BaGa<sub>2</sub>O<sub>4</sub> [Ama2] by r²SCAN => highest infrared-active longitudinal optical mode frequency 812 1/cm
Sr<sub>3</sub>Co<sub>2</sub>NbO<sub>9</sub> [C2] by r2SCAN+U and HSE06 => highest infrared-active longitudinal optical mode frequency 831 1/cm